Calculated properties

HSEsol run on LiKO [R3m] finished: calculated E_gap = 3.25 eV
B3PW91 run on CsSbO2 [C2/c] finished: calculated E_gap = 3.73 eV
HSEsol run on ordered Sc0.75In0.25N [P4/mmm], uniaxially strained by +1.5% along [001] finished: calculated E_gap = 1.31 eV
WC run on Mg2HgZnSe4 [P-4m2] finished: calculated E_gap = 0.95 eV
RS-DDH run on Zn6SeSTe4 [I222], biaxially strained by -2.4% in the (010) plane, cell otherwise fixed finished: calculated E_gap = 1.10 eV
BLYP run on CaPbHf2O6 [Imm2] finished: calculated E_gap = 3.48 eV
MS-PBEl run on 3R-TaS2, (0001)-plane biaxial strain: -2% finished: calculated E_gap = 0.00 eV
HSE06+D3 run on AlGaSnI6 [R3] finished: calculated E_gap = 2.90 eV
DFT (LDA) run on ordered Sn0.25Si0.375Ge0.375 [Pm], uniaxially strained by -1% along [001] finished: calculated E_gap = 0.00 eV
HISS run on K4Na2PSb [P-6m2] finished: calculated E_gap = 1.06 eV
hybrid DFT (HSE06) run on Hf4CN3 [P4/mmm] finished: calculated E_gap = 0.00 eV
DFT (PBEsol) run on TaNb5S6 [P-31m], biaxially strained by +3% in the (0001) plane, cell otherwise fixed finished: calculated E_gap = 0.00 eV